## a-InGaZnO4 at a low density of 4.75 g/cm³, O atom (bonded to 2 In and 1 Zn; 2.93 Å from the defect) at interstitial H (charge +1; as a hydroxyl; nearest metals In at 2.5 Å, In at 2.5 Å, Zn at 2.6 Å, In at 2.7 Å and In at 2.7 Å)
r²SCAN results
remark: such values missed their lab check; a learned potential made the glass
oxygen-17 quadrupolar coupling C_Q: 4.83 MHz
electric-field-gradient (EFG) asymmetry η: 0.26